First-principles data

1. ordered KAl$_{0.5}$Ga$_{0.5}$Te$_{2}$ in I$\bar{4}$2m: HSE06 bulk modulus 19 GPa
2. hafnium niobium molybdenum carbide Hf$_{4}$NbMoC$_{6}$ in C2/m: MACE-MPA-0 (machine-learned potential) formation energy -0.79 eV/atom
3. ordered Sn$_{0.25}$Ge$_{0.75}$O in R3: SCAN0 calculated band gap 3.54 eV
4. ordered Mg$_{0.5}$Hg$_{0.5}$Se$_{0.75}$Te$_{0.25}$ in R3m, +2% biaxial strain in the (11-20) plane, other dimensions held: r²SCAN energy relative to the unstrained cell 7.388 meV/atom, mean in-plane stress, positive in tension 1.919 GPa